An H that isn't a hydroxyl's at interstitial H (charge 0; with a neutral H atom or a hole on O) in amorphous InGaZnO4 cooled from the melt at 3 K/ps was studied in LAK on r2SCAN geometries (remark: a learned potential made the glass; such forms are almost never the stable ones; most sites ionize in HSE06), where its average isotropic ¹H HFCC for 13 sites equals 891 MHz, its ¹H isotropic hyperfine coupling a_iso (lowest of 13 sites) equals 659 MHz, its maximum isotropic ¹H hyperfine coupling constant over 13 sites equals 1157 MHz, its spread (1 s.d.) of the isotropic hyperfine constant a_iso of ¹H among 13 sites equals 157 MHz, its isotropic ¹H hyperfine coupling (mean over the 3 sites where it's bonded to 1 Ga and 1 Zn) equals 876 MHz and its isotropic ¹H hyperfine coupling (mean over the 3 sites where it's bonded to 1 Zn) equals 983 MHz.